With GGA-PBEsol, we obtain for BiMnO3 in R3 (remark: not the ground state) a net spin moment of 0.20 Bohr magnetons per atom. In experiments on BiMnO3 (phase not stated), the saturation moment per atom is 0.72 μB (polycrystal, bulk).

Calculations on BaSrCd4Sb4 in P2/m with GGA-PBE (remark: without LO-TO splitting) yield a highest-frequency Γ mode without LO–TO splitting of 133 cm^-1.